{"formula": "β-gallium oxide", "case": "germanium-on-gallium substitution (Ge_Ga), lowest formation energy configuration for each q", "xc": "HSE06", "remark": "not checked against measurements", "hydrostatic strain-induced shift in formation energy for charge state q = +1 at ΔV/V = -1.5%, with E_F at the valence band maximum [meV]": -14, "hydrostatic strain-induced shift in formation energy for charge state q = +1 at ΔV/V = +1.5%, with E_F at the valence band maximum [meV]": 13, "formation enthalpy change of the defect in charge state +1 with -2% equibiaxial strain in the (001) plane, Fermi energy at the valence-band edge [meV]": -20, "formation enthalpy change of the defect in charge state +1 with +2% equibiaxial strain in the (001) plane, Fermi energy at the valence-band edge [meV]": 114, "strain-induced shift in formation energy for charge state q = +1 with E_F at the valence band maximum, uniaxial stress along [100], ε = -1% [meV]": 0, "strain-induced shift in formation energy for charge state q = +1 with E_F at the valence band maximum, uniaxial stress along [100], ε = +1% [meV]": 1}
{"formula": "beta-silicon nitride", "sg": "No. 176", "case": "carbon-hydrogen pair (C_Si–H_i), lowest formation energy configuration for each q", "xc": "HSE06", "remark": "not checked against measurements", "hydrostatic strain-induced shift in formation energy for charge state q = -1 at ΔV/V = -1.5%, with E_F at the valence band maximum [meV]": -82, "hydrostatic strain-induced shift in formation energy for charge state q = -1 at ΔV/V = +1.5%, with E_F at the valence band maximum [meV]": 68, "formation enthalpy change of the defect in charge state -1 with -2% equibiaxial strain in the (001) plane, Fermi energy at the valence-band edge [meV]": 75, "formation enthalpy change of the defect in charge state -1 with +2% equibiaxial strain in the (001) plane, Fermi energy at the valence-band edge [meV]": -187, "change in defect formation energy at -1% strain under uniaxial stress along [100] for charge state -1, most favorable orientation, Fermi level at the VBM [meV]": -41, "change in defect formation energy at +1% strain under uniaxial stress along [100] for charge state -1, most favorable orientation, Fermi level at the VBM [meV]": -85}
{"formula": "aluminum nitride", "case": "lithium-on-aluminum substitution (Li_Al), lowest formation energy configuration for each q", "xc": "HSE06", "remark": "not checked against measurements", "hydrostatic strain-induced shift in formation energy for charge state q = -1 at ΔV/V = -1.5%, with E_F at the valence band maximum [meV]": 67, "hydrostatic strain-induced shift in formation energy for charge state q = -1 at ΔV/V = +1.5%, with E_F at the valence band maximum [meV]": -76, "formation enthalpy change of the defect in charge state -1 with -2% equibiaxial strain in the (001) plane, Fermi energy at the valence-band edge [meV]": 416, "formation enthalpy change of the defect in charge state -1 with +2% equibiaxial strain in the (001) plane, Fermi energy at the valence-band edge [meV]": -472, "change in defect formation energy at -1% strain under uniaxial stress along [100] for charge state -1, most favorable orientation, Fermi level at the VBM [meV]": 81, "change in defect formation energy at +1% strain under uniaxial stress along [100] for charge state -1, most favorable orientation, Fermi level at the VBM [meV]": -85}
{"formula": "diamond-cubic Ge", "sg": "Fd-3m", "case": "vacancy of Ge, in its lowest form at each charge", "xc": "HSE06", "remark": "the spin is unsure", "hydrostatic strain-induced shift in formation energy for charge state q = -2 at ΔV/V = -1.5%, with E_F at the valence band maximum [meV]": -137, "hydrostatic strain-induced shift in formation energy for charge state q = -2 at ΔV/V = +1.5%, with E_F at the valence band maximum [meV]": 114, "formation energy shift for q = -2 at E_F = E_V under -2% in-plane biaxial strain on (001), energetically preferred orientation [meV]": -673, "formation energy shift for q = -2 at E_F = E_V under +2% in-plane biaxial strain on (001), energetically preferred orientation [meV]": -278, "change in defect formation energy at -1% strain under uniaxial stress along [110] for charge state -2, most favorable orientation, Fermi level at the VBM [meV]": -241, "change in defect formation energy at +1% strain under uniaxial stress along [110] for charge state -2, most favorable orientation, Fermi level at the VBM [meV]": -85}